Sc$_{2}$Si$_{2}$O$_{7}$ (P2$_{1}$/c), temperature: 300, grain: 20, mass of: Sc, mass: 114.8; Boltzmann equation in r²SCAN, with Sc's mass set to 114.8; coherence fraction κ$_{C}$/(κ$_{P}$ + κ$_{C}$) at 300 K from r2SCAN BTE calculations with one element's mass modified: 4.34 %; four-phonon contribution to the total scattering rate of heat-carrying phonons at 300 K with one element's mass modified (BTE, r2SCAN): 8.4 %; phonon MFP at 50% κ$_{L}$ accumulation at 300 K from the r2SCAN BTE with the atomic mass of one element modified: 54.3 nm; a-axis lattice thermal conductivity κ$_{lat}$ at 300 K with mass substitution on one element (r2SCAN, phonon BTE): 7.26 W/(m·K); b-direction κ$_{ph}$ at 300 K from the Peierls–Boltzmann equation at the r²SCAN level, with one element assigned a different atomic mass: 6.38 W/(m·K); c-axis lattice thermal conductivity at 300 K from the Boltzmann transport equation in r2SCAN with the atomic mass of one element altered: 7.36 W/(m·K)
olivine-type Ca$_{2}$GeO$_{4}$, temperature: 300, mass of: Ca, mass: 130.0; Boltzmann equation in r²SCAN, with Ca's mass set to 130; coherence fraction κ$_{C}$/(κ$_{P}$ + κ$_{C}$) at 300 K from r2SCAN BTE calculations with one element's mass modified: 5.00 %; four-phonon contribution to the total scattering rate of heat-carrying phonons at 300 K with one element's mass modified (BTE, r2SCAN): 4.0 %; phonon MFP at 50% κ$_{L}$ accumulation at 300 K from the r2SCAN BTE with the atomic mass of one element modified: 73.3 nm; a-axis lattice thermal conductivity κ$_{lat}$ at 300 K with mass substitution on one element (r2SCAN, phonon BTE): 3.85 W/(m·K); b-direction κ$_{ph}$ at 300 K from the Peierls–Boltzmann equation at the r²SCAN level, with one element assigned a different atomic mass: 5.98 W/(m·K); c-axis lattice thermal conductivity at 300 K from the Boltzmann transport equation in r2SCAN with the atomic mass of one element altered: 6.34 W/(m·K)
Be$_{4}$CdTe$_{5}$ (I$\bar{4}$m2), temperature: 300, mass of: Cd, mass: 9.0; Boltzmann equation in r²SCAN+rVV10, with Cd's mass set to 9; coherence fraction κ$_{C}$/(κ$_{P}$ + κ$_{C}$) at 300 K from r2SCAN BTE calculations with one element's mass modified: 0.53 %; four-phonon contribution to the total scattering rate of heat-carrying phonons at 300 K with one element's mass modified (BTE, r2SCAN): 10.1 %; phonon MFP at 50% κ$_{L}$ accumulation at 300 K from the r2SCAN BTE with the atomic mass of one element modified: 82.0 nm; a-axis lattice thermal conductivity κ$_{lat}$ at 300 K with mass substitution on one element (r2SCAN, phonon BTE): 26.37 W/(m·K); b-direction κ$_{ph}$ at 300 K from the Peierls–Boltzmann equation at the r²SCAN level, with one element assigned a different atomic mass: 26.37 W/(m·K); c-axis lattice thermal conductivity at 300 K from the Boltzmann transport equation in r2SCAN with the atomic mass of one element altered: 12.10 W/(m·K)
GaInAg$_{2}$S$_{4}$ (I$\bar{4}$), temperature: 300, mass of: Ag, mass: 63.5; Boltzmann equation in r²SCAN, with Ag's mass set to 63.5; coherence fraction κ$_{C}$/(κ$_{P}$ + κ$_{C}$) at 300 K from r2SCAN BTE calculations with one element's mass modified: 11.83 %; four-phonon contribution to the total scattering rate of heat-carrying phonons at 300 K with one element's mass modified (BTE, r2SCAN): 33.7 %; phonon MFP at 50% κ$_{L}$ accumulation at 300 K from the r2SCAN BTE with the atomic mass of one element modified: 23.6 nm; a-axis lattice thermal conductivity κ$_{lat}$ at 300 K with mass substitution on one element (r2SCAN, phonon BTE): 1.15 W/(m·K); b-direction κ$_{ph}$ at 300 K from the Peierls–Boltzmann equation at the r²SCAN level, with one element assigned a different atomic mass: 1.15 W/(m·K); c-axis lattice thermal conductivity at 300 K from the Boltzmann transport equation in r2SCAN with the atomic mass of one element altered: 1.12 W/(m·K)
HgGeN$_{2}$ (Pna2$_{1}$), temperature: 300, mass of: Hg, mass: 112.4; Boltzmann equation in r²SCAN, with Hg's mass set to 112.4; coherence fraction κ$_{C}$/(κ$_{P}$ + κ$_{C}$) at 300 K from r2SCAN BTE calculations with one element's mass modified: 2.83 %; four-phonon contribution to the total scattering rate of heat-carrying phonons at 300 K with one element's mass modified (BTE, r2SCAN): 15.2 %; phonon MFP at 50% κ$_{L}$ accumulation at 300 K from the r2SCAN BTE with the atomic mass of one element modified: 95.9 nm; a-axis lattice thermal conductivity κ$_{lat}$ at 300 K with mass substitution on one element (r2SCAN, phonon BTE): 5.15 W/(m·K); b-direction κ$_{ph}$ at 300 K from the Peierls–Boltzmann equation at the r²SCAN level, with one element assigned a different atomic mass: 5.79 W/(m·K); c-axis lattice thermal conductivity at 300 K from the Boltzmann transport equation in r2SCAN with the atomic mass of one element altered: 5.64 W/(m·K)
Sn$_{4}$AuK$_{3}$ (Pmmn), temperature: 300, mass of: K, mass: 85.5; Boltzmann equation in r²SCAN+rVV10, with K's mass set to 85.5; coherence fraction κ$_{C}$/(κ$_{P}$ + κ$_{C}$) at 300 K from r2SCAN BTE calculations with one element's mass modified: 15.04 %; four-phonon contribution to the total scattering rate of heat-carrying phonons at 300 K with one element's mass modified (BTE, r2SCAN): 17.5 %; phonon MFP at 50% κ$_{L}$ accumulation at 300 K from the r2SCAN BTE with the atomic mass of one element modified: 12.6 nm; a-axis lattice thermal conductivity κ$_{lat}$ at 300 K with mass substitution on one element (r2SCAN, phonon BTE): 0.37 W/(m·K); b-direction κ$_{ph}$ at 300 K from the Peierls–Boltzmann equation at the r²SCAN level, with one element assigned a different atomic mass: 0.34 W/(m·K); c-axis lattice thermal conductivity at 300 K from the Boltzmann transport equation in r2SCAN with the atomic mass of one element altered: 0.78 W/(m·K)
calcite-type ScBO$_{3}$, temperature: 300, mass of: B, mass: 45.0; Boltzmann equation in r²SCAN, with B's mass set to 45; coherence fraction κ$_{C}$/(κ$_{P}$ + κ$_{C}$) at 300 K from r2SCAN BTE calculations with one element's mass modified: 2.92 %; four-phonon contribution to the total scattering rate of heat-carrying phonons at 300 K with one element's mass modified (BTE, r2SCAN): 3.5 %; phonon MFP at 50% κ$_{L}$ accumulation at 300 K from the r2SCAN BTE with the atomic mass of one element modified: 32.8 nm; a-axis lattice thermal conductivity κ$_{lat}$ at 300 K with mass substitution on one element (r2SCAN, phonon BTE): 18.06 W/(m·K); b-direction κ$_{ph}$ at 300 K from the Peierls–Boltzmann equation at the r²SCAN level, with one element assigned a different atomic mass: 18.06 W/(m·K); c-axis lattice thermal conductivity at 300 K from the Boltzmann transport equation in r2SCAN with the atomic mass of one element altered: 16.08 W/(m·K)
Ba3As2P (P-62m), temperature: 300, mass of: P, mass: 300.0; Boltzmann equation in r²SCAN, with P's mass set to 300; coherence fraction κ$_{C}$/(κ$_{P}$ + κ$_{C}$) at 300 K from r2SCAN BTE calculations with one element's mass modified: 5.91 %; four-phonon contribution to the total scattering rate of heat-carrying phonons at 300 K with one element's mass modified (BTE, r2SCAN): 5.1 %; phonon MFP at 50% κ$_{L}$ accumulation at 300 K from the r2SCAN BTE with the atomic mass of one element modified: 32.4 nm; a-axis lattice thermal conductivity κ$_{lat}$ at 300 K with mass substitution on one element (r2SCAN, phonon BTE): 1.33 W/(m·K); b-direction κ$_{ph}$ at 300 K from the Peierls–Boltzmann equation at the r²SCAN level, with one element assigned a different atomic mass: 1.33 W/(m·K); c-axis lattice thermal conductivity at 300 K from the Boltzmann transport equation in r2SCAN with the atomic mass of one element altered: 1.45 W/(m·K)
Ga2BiP (I-42d), temperature: 300, mass of: Bi, mass: 70.0; Boltzmann equation in r²SCAN+rVV10, with Bi's mass set to 70; coherence fraction κ$_{C}$/(κ$_{P}$ + κ$_{C}$) at 300 K from r2SCAN BTE calculations with one element's mass modified: 1.00 %; four-phonon contribution to the total scattering rate of heat-carrying phonons at 300 K with one element's mass modified (BTE, r2SCAN): 12.0 %; phonon MFP at 50% κ$_{L}$ accumulation at 300 K from the r2SCAN BTE with the atomic mass of one element modified: 402.8 nm; a-axis lattice thermal conductivity κ$_{lat}$ at 300 K with mass substitution on one element (r2SCAN, phonon BTE): 20.22 W/(m·K); b-direction κ$_{ph}$ at 300 K from the Peierls–Boltzmann equation at the r²SCAN level, with one element assigned a different atomic mass: 20.22 W/(m·K); c-axis lattice thermal conductivity at 300 K from the Boltzmann transport equation in r2SCAN with the atomic mass of one element altered: 18.95 W/(m·K)
ZnCu$_{2}$SiSe$_{4}$ (I$\bar{4}$2m), temperature: 300, mass of: Se, mass: 127.6; Boltzmann equation in r²SCAN, with Se's mass set to 127.6; coherence fraction κ$_{C}$/(κ$_{P}$ + κ$_{C}$) at 300 K from r2SCAN BTE calculations with one element's mass modified: 2.00 %; four-phonon contribution to the total scattering rate of heat-carrying phonons at 300 K with one element's mass modified (BTE, r2SCAN): 17.0 %; phonon MFP at 50% κ$_{L}$ accumulation at 300 K from the r2SCAN BTE with the atomic mass of one element modified: 96.6 nm; a-axis lattice thermal conductivity κ$_{lat}$ at 300 K with mass substitution on one element (r2SCAN, phonon BTE): 6.53 W/(m·K); b-direction κ$_{ph}$ at 300 K from the Peierls–Boltzmann equation at the r²SCAN level, with one element assigned a different atomic mass: 6.53 W/(m·K); c-axis lattice thermal conductivity at 300 K from the Boltzmann transport equation in r2SCAN with the atomic mass of one element altered: 5.60 W/(m·K)
zinc-blende AlAs (F$\bar{4}$3m), temperature: 300, mass of: Al, mass: 74.9; Boltzmann equation in r²SCAN, with Al's mass set to 74.9; coherence fraction κ$_{C}$/(κ$_{P}$ + κ$_{C}$) at 300 K from r2SCAN BTE calculations with one element's mass modified: 0.00 %; four-phonon contribution to the total scattering rate of heat-carrying phonons at 300 K with one element's mass modified (BTE, r2SCAN): 10.0 %; phonon MFP at 50% κ$_{L}$ accumulation at 300 K from the r2SCAN BTE with the atomic mass of one element modified: 197.0 nm; a-axis lattice thermal conductivity κ$_{lat}$ at 300 K with mass substitution on one element (r2SCAN, phonon BTE): 50.45 W/(m·K); b-direction κ$_{ph}$ at 300 K from the Peierls–Boltzmann equation at the r²SCAN level, with one element assigned a different atomic mass: 50.45 W/(m·K); c-axis lattice thermal conductivity at 300 K from the Boltzmann transport equation in r2SCAN with the atomic mass of one element altered: 50.45 W/(m·K)
Cd$_{2}$CaS$_{3}$ (Imm2), temperature: 300, mass of: Ca, mass: 24.3; Boltzmann equation in r²SCAN+rVV10, with Ca's mass set to 24.3; coherence fraction κ$_{C}$/(κ$_{P}$ + κ$_{C}$) at 300 K from r2SCAN BTE calculations with one element's mass modified: 2.50 %; four-phonon contribution to the total scattering rate of heat-carrying phonons at 300 K with one element's mass modified (BTE, r2SCAN): 19.8 %; phonon MFP at 50% κ$_{L}$ accumulation at 300 K from the r2SCAN BTE with the atomic mass of one element modified: 29.7 nm; a-axis lattice thermal conductivity κ$_{lat}$ at 300 K with mass substitution on one element (r2SCAN, phonon BTE): 5.78 W/(m·K); b-direction κ$_{ph}$ at 300 K from the Peierls–Boltzmann equation at the r²SCAN level, with one element assigned a different atomic mass: 3.16 W/(m·K); c-axis lattice thermal conductivity at 300 K from the Boltzmann transport equation in r2SCAN with the atomic mass of one element altered: 2.97 W/(m·K)
chalcopyrite CdSiAs$_{2}$ (I$\bar{4}$2d), temperature: 300, mass of: Cd, mass: 24.3; Boltzmann equation in r²SCAN, with Cd's mass set to 24.3; coherence fraction κ$_{C}$/(κ$_{P}$ + κ$_{C}$) at 300 K from r2SCAN BTE calculations with one element's mass modified: 0.66 %; four-phonon contribution to the total scattering rate of heat-carrying phonons at 300 K with one element's mass modified (BTE, r2SCAN): 14.8 %; phonon MFP at 50% κ$_{L}$ accumulation at 300 K from the r2SCAN BTE with the atomic mass of one element modified: 199.8 nm; a-axis lattice thermal conductivity κ$_{lat}$ at 300 K with mass substitution on one element (r2SCAN, phonon BTE): 17.44 W/(m·K); b-direction κ$_{ph}$ at 300 K from the Peierls–Boltzmann equation at the r²SCAN level, with one element assigned a different atomic mass: 17.44 W/(m·K); c-axis lattice thermal conductivity at 300 K from the Boltzmann transport equation in r2SCAN with the atomic mass of one element altered: 15.26 W/(m·K)
MgGeAs$_{2}$ (I$\bar{4}$2d), temperature: 300, mass of: Mg, mass: 72.6; Boltzmann equation in r²SCAN, with Mg's mass set to 72.6; coherence fraction κ$_{C}$/(κ$_{P}$ + κ$_{C}$) at 300 K from r2SCAN BTE calculations with one element's mass modified: 1.22 %; four-phonon contribution to the total scattering rate of heat-carrying phonons at 300 K with one element's mass modified (BTE, r2SCAN): 8.7 %; phonon MFP at 50% κ$_{L}$ accumulation at 300 K from the r2SCAN BTE with the atomic mass of one element modified: 162.3 nm; a-axis lattice thermal conductivity κ$_{lat}$ at 300 K with mass substitution on one element (r2SCAN, phonon BTE): 11.87 W/(m·K); b-direction κ$_{ph}$ at 300 K from the Peierls–Boltzmann equation at the r²SCAN level, with one element assigned a different atomic mass: 11.87 W/(m·K); c-axis lattice thermal conductivity at 300 K from the Boltzmann transport equation in r2SCAN with the atomic mass of one element altered: 12.15 W/(m·K)
SnOs (P2$_{1}$3), temperature: 300, mass of: Os, mass: 101.1; Boltzmann equation in r²SCAN, with Os's mass set to 101.1; coherence fraction κ$_{C}$/(κ$_{P}$ + κ$_{C}$) at 300 K from r2SCAN BTE calculations with one element's mass modified: 4.00 %; four-phonon contribution to the total scattering rate of heat-carrying phonons at 300 K with one element's mass modified (BTE, r2SCAN): 5.0 %; phonon MFP at 50% κ$_{L}$ accumulation at 300 K from the r2SCAN BTE with the atomic mass of one element modified: 17.3 nm; a-axis lattice thermal conductivity κ$_{lat}$ at 300 K with mass substitution on one element (r2SCAN, phonon BTE): 4.43 W/(m·K); b-direction κ$_{ph}$ at 300 K from the Peierls–Boltzmann equation at the r²SCAN level, with one element assigned a different atomic mass: 4.43 W/(m·K); c-axis lattice thermal conductivity at 300 K from the Boltzmann transport equation in r2SCAN with the atomic mass of one element altered: 4.43 W/(m·K)
AlInLi$_{2}$Te$_{4}$ (I$\bar{4}$), temperature: 300, mass of: Li, mass: 63.5; Boltzmann equation in r²SCAN, with Li's mass set to 63.5; coherence fraction κ$_{C}$/(κ$_{P}$ + κ$_{C}$) at 300 K from r2SCAN BTE calculations with one element's mass modified: 1.83 %; four-phonon contribution to the total scattering rate of heat-carrying phonons at 300 K with one element's mass modified (BTE, r2SCAN): 16.0 %; phonon MFP at 50% κ$_{L}$ accumulation at 300 K from the r2SCAN BTE with the atomic mass of one element modified: 88.4 nm; a-axis lattice thermal conductivity κ$_{lat}$ at 300 K with mass substitution on one element (r2SCAN, phonon BTE): 2.94 W/(m·K); b-direction κ$_{ph}$ at 300 K from the Peierls–Boltzmann equation at the r²SCAN level, with one element assigned a different atomic mass: 2.94 W/(m·K); c-axis lattice thermal conductivity at 300 K from the Boltzmann transport equation in r2SCAN with the atomic mass of one element altered: 3.72 W/(m·K)
Mg$_{2}$SeS (Pna2$_{1}$), temperature: 300, mass of: S, mass: 79.0; Boltzmann equation in r²SCAN, with S's mass set to 79; coherence fraction κ$_{C}$/(κ$_{P}$ + κ$_{C}$) at 300 K from r2SCAN BTE calculations with one element's mass modified: 1.44 %; four-phonon contribution to the total scattering rate of heat-carrying phonons at 300 K with one element's mass modified (BTE, r2SCAN): 14.6 %; phonon MFP at 50% κ$_{L}$ accumulation at 300 K from the r2SCAN BTE with the atomic mass of one element modified: 80.0 nm; a-axis lattice thermal conductivity κ$_{lat}$ at 300 K with mass substitution on one element (r2SCAN, phonon BTE): 18.84 W/(m·K); b-direction κ$_{ph}$ at 300 K from the Peierls–Boltzmann equation at the r²SCAN level, with one element assigned a different atomic mass: 18.97 W/(m·K); c-axis lattice thermal conductivity at 300 K from the Boltzmann transport equation in r2SCAN with the atomic mass of one element altered: 21.89 W/(m·K)
LaSnSbO6 (P312), temperature: 300, mass of: Sn, mass: 47.9; Boltzmann equation in r²SCAN, with Sn's mass set to 47.9; coherence fraction κ$_{C}$/(κ$_{P}$ + κ$_{C}$) at 300 K from r2SCAN BTE calculations with one element's mass modified: 2.11 %; four-phonon contribution to the total scattering rate of heat-carrying phonons at 300 K with one element's mass modified (BTE, r2SCAN): 4.0 %; phonon MFP at 50% κ$_{L}$ accumulation at 300 K from the r2SCAN BTE with the atomic mass of one element modified: 31.9 nm; a-axis lattice thermal conductivity κ$_{lat}$ at 300 K with mass substitution on one element (r2SCAN, phonon BTE): 9.06 W/(m·K); b-direction κ$_{ph}$ at 300 K from the Peierls–Boltzmann equation at the r²SCAN level, with one element assigned a different atomic mass: 9.06 W/(m·K); c-axis lattice thermal conductivity at 300 K from the Boltzmann transport equation in r2SCAN with the atomic mass of one element altered: 6.46 W/(m·K)
BeCdGe2P4 (I-4), temperature: 300, mass of: Be, mass: 111.0; Boltzmann equation in r²SCAN, with Be's mass set to 111; coherence fraction κ$_{C}$/(κ$_{P}$ + κ$_{C}$) at 300 K from r2SCAN BTE calculations with one element's mass modified: 0.36 %; four-phonon contribution to the total scattering rate of heat-carrying phonons at 300 K with one element's mass modified (BTE, r2SCAN): 7.4 %; phonon MFP at 50% κ$_{L}$ accumulation at 300 K from the r2SCAN BTE with the atomic mass of one element modified: 247.8 nm; a-axis lattice thermal conductivity κ$_{lat}$ at 300 K with mass substitution on one element (r2SCAN, phonon BTE): 19.28 W/(m·K); b-direction κ$_{ph}$ at 300 K from the Peierls–Boltzmann equation at the r²SCAN level, with one element assigned a different atomic mass: 19.28 W/(m·K); c-axis lattice thermal conductivity at 300 K from the Boltzmann transport equation in r2SCAN with the atomic mass of one element altered: 17.53 W/(m·K)
half-Heusler AlLiSi, temperature: 300, mass of: Al, mass: 69.7; Boltzmann equation in r²SCAN, with Al's mass set to 69.7; coherence fraction κ$_{C}$/(κ$_{P}$ + κ$_{C}$) at 300 K from r2SCAN BTE calculations with one element's mass modified: 0.56 %; four-phonon contribution to the total scattering rate of heat-carrying phonons at 300 K with one element's mass modified (BTE, r2SCAN): 4.4 %; phonon MFP at 50% κ$_{L}$ accumulation at 300 K from the r2SCAN BTE with the atomic mass of one element modified: 250.9 nm; a-axis lattice thermal conductivity κ$_{lat}$ at 300 K with mass substitution on one element (r2SCAN, phonon BTE): 17.73 W/(m·K); b-direction κ$_{ph}$ at 300 K from the Peierls–Boltzmann equation at the r²SCAN level, with one element assigned a different atomic mass: 17.73 W/(m·K); c-axis lattice thermal conductivity at 300 K from the Boltzmann transport equation in r2SCAN with the atomic mass of one element altered: 17.73 W/(m·K)
tetragonal BiOCl, temperature: 300, mass of: Cl, mass: 126.9; Boltzmann equation in r²SCAN+rVV10, with Cl's mass set to 126.9; coherence fraction κ$_{C}$/(κ$_{P}$ + κ$_{C}$) at 300 K from r2SCAN BTE calculations with one element's mass modified: 3.74 %; four-phonon contribution to the total scattering rate of heat-carrying phonons at 300 K with one element's mass modified (BTE, r2SCAN): 15.5 %; phonon MFP at 50% κ$_{L}$ accumulation at 300 K from the r2SCAN BTE with the atomic mass of one element modified: 22.2 nm; a-axis lattice thermal conductivity κ$_{lat}$ at 300 K with mass substitution on one element (r2SCAN, phonon BTE): 5.29 W/(m·K); b-direction κ$_{ph}$ at 300 K from the Peierls–Boltzmann equation at the r²SCAN level, with one element assigned a different atomic mass: 5.29 W/(m·K); c-axis lattice thermal conductivity at 300 K from the Boltzmann transport equation in r2SCAN with the atomic mass of one element altered: 1.17 W/(m·K)
InZn$_{3}$AgS$_{5}$ (P1), temperature: 300, mass of: Ag, mass: 63.5; Boltzmann equation in r²SCAN, with Ag's mass set to 63.5; coherence fraction κ$_{C}$/(κ$_{P}$ + κ$_{C}$) at 300 K from r2SCAN BTE calculations with one element's mass modified: 3.00 %; four-phonon contribution to the total scattering rate of heat-carrying phonons at 300 K with one element's mass modified (BTE, r2SCAN): 25.0 %; phonon MFP at 50% κ$_{L}$ accumulation at 300 K from the r2SCAN BTE with the atomic mass of one element modified: 211.7 nm; a-axis lattice thermal conductivity κ$_{lat}$ at 300 K with mass substitution on one element (r2SCAN, phonon BTE): 6.54 W/(m·K); b-direction κ$_{ph}$ at 300 K from the Peierls–Boltzmann equation at the r²SCAN level, with one element assigned a different atomic mass: 5.69 W/(m·K); c-axis lattice thermal conductivity at 300 K from the Boltzmann transport equation in r2SCAN with the atomic mass of one element altered: 5.71 W/(m·K)
sulvanite-type Cu3VTe4 (P-43m), temperature: 300, mass of: V, mass: 180.9; Boltzmann equation in r²SCAN, with V's mass set to 180.9; coherence fraction κ$_{C}$/(κ$_{P}$ + κ$_{C}$) at 300 K from r2SCAN BTE calculations with one element's mass modified: 0.82 %; four-phonon contribution to the total scattering rate of heat-carrying phonons at 300 K with one element's mass modified (BTE, r2SCAN): 9.3 %; phonon MFP at 50% κ$_{L}$ accumulation at 300 K from the r2SCAN BTE with the atomic mass of one element modified: 98.8 nm; a-axis lattice thermal conductivity κ$_{lat}$ at 300 K with mass substitution on one element (r2SCAN, phonon BTE): 5.70 W/(m·K); b-direction κ$_{ph}$ at 300 K from the Peierls–Boltzmann equation at the r²SCAN level, with one element assigned a different atomic mass: 5.70 W/(m·K); c-axis lattice thermal conductivity at 300 K from the Boltzmann transport equation in r2SCAN with the atomic mass of one element altered: 5.70 W/(m·K)
GaMg$_{2}$AgTe$_{4}$ (I$\bar{4}$2m), temperature: 300, mass of: Mg, mass: 88.8; Boltzmann equation in r²SCAN, with Mg's mass set to 88.8; coherence fraction κ$_{C}$/(κ$_{P}$ + κ$_{C}$) at 300 K from r2SCAN BTE calculations with one element's mass modified: 3.05 %; four-phonon contribution to the total scattering rate of heat-carrying phonons at 300 K with one element's mass modified (BTE, r2SCAN): 20.7 %; phonon MFP at 50% κ$_{L}$ accumulation at 300 K from the r2SCAN BTE with the atomic mass of one element modified: 92.4 nm; a-axis lattice thermal conductivity κ$_{lat}$ at 300 K with mass substitution on one element (r2SCAN, phonon BTE): 2.69 W/(m·K); b-direction κ$_{ph}$ at 300 K from the Peierls–Boltzmann equation at the r²SCAN level, with one element assigned a different atomic mass: 2.69 W/(m·K); c-axis lattice thermal conductivity at 300 K from the Boltzmann transport equation in r2SCAN with the atomic mass of one element altered: 2.78 W/(m·K)